Computed values

[DFT (PBE)] SnSi2 [P6/mmm]: volume = 20 Å³ per atom
[Stillinger-Weber (force field)] ordered Hg₀.₅Zn₀.₅S [P3m1], -0.8% (0001) biaxial strain: volume = 22 Å³ per atom
[MACE-MPA-0 (machine-learned potential)] Ag₂MgSiSe₄ [I4̄]: bulk modulus = 47 GPa
[DFT (PBEsol)] scandium indium nitride Sc₅InN₆ [C2/m] (remark: doubtful): mean electron mass = 0.43 electron masses